First-principles data

We ran PBEsol on NiBiF₅ (C2/c) (parallel (FM) spin order) and found that its highest spin moment of any atom is 1.676 μB.

We ran WC on Fe₃CoAl₄ (P4/mmm) (at p = 4 GPa) and found that its total magnetic moment per atom is 0.2 Bohr magnetons per atom.

When C₆Br₂N₄S₂ (P2₁/c) (at p = 6 GPa) is calculated with r2SCAN+D3(BJ), the average electron effective mass is 1.27 m_0.

We ran HSE12 on CoCu₂Sn₄ (C2/m) and found that its DOS within ~0.2 eV of E_F is 0.238 states/eV per atom.